{"compound": "interstitial H near the pseudomorphic Al0.25Ga0.75N/GaN(0001) interface", "system": "2.5 Å into the Al0.25Ga0.75N from interface 1, the Ga face, (0001), of GaN against Al0.25Ga0.75N, bonded to 1 Ga + 1 N at charge +1, bonded to 1 Al + 2 Ga at charge -1", "method": "HISS", "remark": "one site in one model; its depth differs with its charge; the same calculation in HSE06 missed its lab check", "Fermi level position above the GaN VBM where the stable charge state changes between +1 and -1 [eV]": 3.27}
{"compound": "fully passivated Si(100)-2×1 with one NH2 on each dimer atom along one side of the row and one H on each along the other", "system": "band of the Hf-Cl stretch of Cl bonded to Hf (mixed with the motion of the slab's own bonds; the higher in wavenumber of 2 such; one mode per cell) at the reacting site after the step N-H* + HfCl4 → N-HfCl3* + HCl, lateral cell size 1.2 nm²", "method": "GGA-PBEsol", "remark": "the product may have lower forms", "bond length averaged over the stretching bonds [Å]": 2.320}
{"compound": "tetragonal zirconia", "system": "substitutional vanadium on the Zr site", "method": "HSE", "remark": "a charge may not be stable; this method missed its lab check", "lowest stable charge state q [e]": -3}
{"compound": "amorphous In-Ga-Zn oxide (In:Ga:Zn = 1:1:4)", "system": "Ga atom (bonded to 4 O; 3.46 Å from the defect) at interstitial H (charge -1; as H on metal; nearest metals Ga at 1.6 Å, In at 2.2 Å, Zn at 2.5 Å, In at 3.4 Å and Ga at 3.5 Å)", "method": "r²SCAN", "remark": "such values missed their lab check; a learned potential made the glass; usually not the lowest form at this charge; includes a lasting rearrangement of the glass", "C_Q (e²qQ/h) of ⁷¹Ga [MHz]": 12.9, "quadrupole asymmetry parameter η": 0.58}